[ωB97X-D3(BJ)] gas-phase ligand exchange Ru(C2H5)Cp(CO)2 + SiCl4 → RuCpCl(CO)2 + SiCl3CH2CH3: activation entropy at 298 K and 1 bar (from separated reactants, singlet path) = -171.2 J/(mol K), zero-point contribution to the activation enthalpy (from separated reactants, singlet path) = -0.3 kJ/mol
[PBEsol on r²SCAN geometries] MoSi2 (space group I4/mmm), slip by [100] on (011), between atomic planes 0.98 Å apart, under 2% compressive biaxial strain in the plane (remark: not checked against measurements): unstable stacking fault energy (relaxed only along the normal) = 2243 mJ/m²
[r²SCAN+rVV10] glassy HfO2, reaction Hf-O + HCl → Hf-Cl + H-O of one molecule with one Hf-O bond, single reaction site picked for a low TS: breaking bond 2.21 Å, first shell of attacked Hf 7 O, first shell of leaving O 3 Hf, angles to the bond at leaving atom 93° and 122° (remark: this method missed its lab check on reaction energies; a learned potential made the glass; other bonds change too; the search is unsure in glasses with a metal; the molecule falls apart with no barrier; the attacked bond doesn't fully break; includes a lasting rearrangement of the glass): free energy of reaction (each gas at 1 bar, 25 °C) = 1.23 eV, free energy of reaction (each gas at 1 bar, 400 °C) = 1.84 eV, free energy of reaction (each gas at 1 bar, 900 °C) = 2.63 eV
[rev-vdW-DF2 with spin-orbit coupling] single GaS sheet placed on a single polar sheet of CuInP2S6, √3×√3 on 1×1 cells, rotated by 30°, the polar layer strained to fit, as the polar layer's dipole switches from away from GaS to toward it (remark: not checked against measurements): change in the mean electrostatic potential at GaS's atoms relative to the polar layer's = 0.490 V
[r²SCAN] amorphous In-Ga-Zn-O (In:Ga:Zn = 1:3:6), O atom (bonded to 1 Ga and 2 Zn; 2.78 Å from the defect) at interstitial H (charge +1; as a hydroxyl; nearest metals Zn at 2.5 Å, Zn at 2.7 Å, In at 2.7 Å, Zn at 2.7 Å and Ga at 2.8 Å) (remark: not checked against measurements; a learned potential made the glass; includes a lasting rearrangement of the glass; without the cell's charged background, about 0.2 eV higher per unit of positive charge; with the core hole its sign may differ): initial-state O 1s binding-energy shift (relative to its element's mean in the defect-free film) = -0.07 eV, initial-state O 1s binding-energy shift (relative to the same atom without the defect) = 0.08 eV
[LAK on r²SCAN geometries] amorphous In-Ga-Zn-O (In:Ga:Zn = 3:1:2), Zn atom (bonded to 4 O; 3.89 Å from the defect) at interstitial H (charge -1; as H on metal; nearest metals In at 1.8 Å, Ga at 2.2 Å, Zn at 2.3 Å, In at 3.1 Å and In at 3.3 Å) (remark: such values missed their lab check; a learned potential made the glass; usually not the lowest form at this charge): quadrupole coupling C_Q of ⁶⁷Zn = 25.8 MHz
[rev-vdW-DF2] an adlayer of atomic Cl on Al-terminated RuAl(100), 1.07 nm² cell: work function (7.4 per nm²) = 6.15 eV, mean Bader charge per adsorbate (7.4 per nm²) = -0.80 e, work function (9.3 per nm²) = 6.25 eV, mean Bader charge per adsorbate (9.3 per nm²) = -0.79 e, work function (10.2 per nm²) = 6.14 eV, mean Bader charge per adsorbate (10.2 per nm²) = -0.79 e
[r²SCAN+rVV10] 5-atom Cu cluster adsorbed on Cl-passivated Si(100)-2×1, one Cl bonded to every dimer atom, lowest-energy 3D or upright configuration (remark: an atom lies within the surface): shortest Cu-Cu distance within the cluster = 2.29 Å, shortest distance to a surface Cl atom = 2.16 Å, net Bader charge on the cluster = 0.24 e, net Hirshfeld spin moment on the cluster = 0.0 μB, adhesion energy against the free cluster frozen in this shape (positive if bound) = 5.40 eV
[transition-state theory on optB88-vdW//r²SCAN+rVV10] clean tungsten (110) surface, reaction [C4H11O3Si]* + Mo(CO)6 → [C4H11O3Si]Mo(CO)5* + CO at a full inhibitor layer of butyltrihydroxysilane (bound by Si(nBu)(OH)3 → SiC4H11O3* + ½ H2; 5.4 per nm²), less one molecule per cell,, 10 Pa gas pressure, 1.48 nm² cell (remark: not checked against measurements; from a constrained structure, not a true saddle; the reference layer relaxed to a lower form; the top may be a constrained point on the way into the layer; with estimated vibrations): log10 of the rate constant of the reaction from the adsorbed state in s⁻¹ (250 °C) = -17.1
[ωB97M-V/SMD//B3LYP-D4] cleavage of the Ge–H bond in the germanium cluster model Ge(GeH3)2F–H by HF in aqueous solution, 3 additional explicit water molecules, 1 M etchant, associative mechanism (remark: this method missed its lab check; ωB97M-V's barriers for Ge and SiGe are far above those from measured etch rates): Gibbs energy barrier at 25 °C (largest rise from the reactants or any minimum reached first) = 122.3 kJ/mol, log10 of the Eyring rate per bond in s⁻¹ (25 °C, 1 mol/L of etchant) = -8.6, log10 of the second-order Eyring rate constant per bond in L mol⁻¹ s⁻¹ (25 °C, dilute limit) = -8.6
[RPBE//r²SCAN+rVV10] clean ruthenium (0001) surface, reaction SiMe3(NMe2) → SiMe3* + NMe2* (SiMe3(NMe2) = (dimethylamino)trimethylsilane), surface cell area 1.01 nm² (remark: not checked against measurements): reaction energy (from the separated reactants to the adsorbed products, with the surface annealed) = 0.42 eV
[r²SCAN + T-matrix and Boltzmann transport] diamond (carbon), Mo_C, defect charge +1, spin moment 1 μ_B, 1×10²⁰ defects per cm³, phonon-electron scattering not included (remark: this method missed its lab check on dopants that give free carriers; leaves out scattering by the defect's spin or reorientation; rough, as its electronic state depends on the k-points): lattice thermal conductivity at 300 K (free paths limited by boundaries to 20 nm) = 58.4 W/(m K), lattice thermal conductivity at 300 K (free paths limited by boundaries to 100 nm) = 142 W/(m K), lattice thermal conductivity at 300 K (free paths limited by boundaries to 1000 nm) = 233 W/(m K)
[harmonic transition-state theory on optB88-vdW//rev-vdW-DF2] the reaction CH3CO* → CH2CO* + H* on Ir(111) precovered with 15.5 Zn per nm², 1.03 nm² cell (remark: the same calculation in rev-vdW-DF2 missed its lab check on clean surfaces' barriers): log10 of the forward rate constant in s⁻¹ (200 °C) = -3.5, log10 of the forward rate constant in s⁻¹ (300 °C) = -0.7, log10 of the forward rate constant in s⁻¹ (400 °C) = 1.2, log10 of the backward rate constant in s⁻¹ (300 °C, per site at unit coverages) = 8.8
[r²SCAN] rhombohedral lanthanum aluminate, V_La-H_i pair, charge -2, atom: O with 1 H at 0.97 Å, 2 Al at 1.99 Å and 3 La at 2.72 to 3.13 Å, 1.0 Å from the defect: Bader charge of O (ground state) = -1.49 e, change in the Bader charge of O (from the perfect crystal) = 0.06 e
[r²SCAN] amorphous In-Ga-Zn oxide (In:Ga:Zn = 2:1:1), 13 non-hydroxyl O atoms (those within 4 Å of the defect) at interstitial H (charge +1; as a hydroxyl; nearest metals In at 2.6 Å, Ga at 2.6 Å, In at 2.7 Å, Ga at 2.8 Å and In at 2.8 Å) (remark: not checked against measurements; a learned potential made the glass; without the cell's charged background, about 0.2 eV higher per unit of positive charge): mean initial-state O 1s binding-energy shift (relative to the same atoms without the defect) = 0.09 eV
[DD-PBE0] one added water molecule (whole or as two hydroxyls) in amorphous In-Ga-Zn oxide (In:Ga:Zn = 1:3:2), at a site beside a void where it rests at charge 0 as two hydroxyls, with O bonded to Zn at 2.03 Å, Zn at 2.07 Å, In at 2.17 Å, and O bonded to Zn at 1.98 Å, Ga at 2.03 Å (remark: a learned potential made the glass; not checked against measurements, and a related check on crystals missed; one site in one model; includes a lasting rearrangement of the glass): energy as two hydroxyls less that as the whole molecule = -0.33 eV